According to PBEsol, the (010) surface of CoPTe in #14 (14.4 Å thick layer) has a γ_surf of 1.2 J m⁻².
At the optB88-vdW level, a substitutional Hf impurity at the Zr site (HfZr) (13-fold site) in cobalt zirconium silicide Co₂Zr₃Si₄ in #12 (site fraction 1/9) (remark: doubtful: it includes the strain energy of another functional's geometry) shows an energy of substitution of 0.0 eV.
According to TASK, a substitutional Cu impurity at the Ta site (CuTa) in M-type GdTaO₄ (site fraction 1/4) has a net spin magnetisation per cell of 28 Bohr magnetons and a largest local spin magnetic moment μ_spin of 6.747 Bohr magnetons.
At the r2SCAN level, a substitutional In impurity at the Ge site (InGe) (next to 1 C) in Ge₂Si₃C₅ in #1 (site fraction 1/8) shows a DOS within ~0.4 eV of EF of 0.090 states/eV per atom.
According to r2SCAN-L, the Ta-Rh compound TaRh in #129 has a volume per atom of 16 Å³/atom.
At the PBEsol+D3(BJ) level, a substitutional Ba impurity at the Cs site (BaCs) (site 2 of 2) in Cs₂GeSe₄ in #12 (site fraction 1/12) (remark: doubtful: it includes the strain energy of another functional's geometry) shows an energy of substitution of -0.9 eV.
At the optB88-vdW level, the (110) surface of MnRh5In4 in P4/mmm (4.5 Å film) (remark: doubtful: it includes the strain energy of another functional's geometry) shows a γ_surf of 1.4 J m⁻².
At the SevenNet-0 (machine-learned potential) level, the (110) surface of Ni-Zn-Al compound Ni₄ZnAl₃ in #123 (10.1 Å thick layer) shows a γ_surf of 1.2 J m⁻².
According to SG4, Na substituting for Hf in HfTiAsP in P-6m2 (1 in 8) has a DOS within ~0.4 eV of EF of 0.421 states/eV per atom.
At the r2SCAN level, a substitutional Cd impurity at the Ga site (CdGa) in Fe-Ir-Ga compound Fe₆IrGa in #166 (site fraction 1/4) shows a DOS within ~0.4 eV of EF of 0.484 states/eV per atom, a spin polarization near the Fermi level of -24.43 %, a net spin magnetisation per cell of 67.83 Bohr magnetons and a largest local spin magnetic moment μ_spin of 2.921 Bohr magnetons.
At the PBEsol level, neutral Ir on the Zn site (IrZn) (next to 4 Ir and 6 Zn) in Sr-Ir-Zn compound SrIr₄Zn₈ in #12 (pure-element reservoirs, 26-atom supercell) shows a defect formation energy of 0.7 eV.
According to HSE06, the (110) surface of Fe5Pt4Pd in P2/m (4.6 Å film) has a total magnetic moment per atom of 1.8 μB per atom.
At the HSEsol level, the (0001) surface of trigonal Te in #152 (4.0 Å thick layer) (remark: doubtful) shows a work function Φ of 4.3 eV. As measured, Te (P3121) has a work function of 4.7 eV (contact potential).
According to EV93, the Pd-Sn compound PdSn in #194 has a DOS within ~0.2 eV of EF of 0.465 states/eV per atom and a Fermi velocity averaged over the Fermi surface of 8.265 10⁵ m/s.
According to PBEsol, the Pd-Hg compound PdHg in #198 has a calculated E_gap of 0.0 eV.
At the LDA level, a two-dimensional crystal of Zr₂Se₃Te in #8 (1 layer thick) shows a DOS within ~0.2 eV of EF of 0.146 states/eV per atom.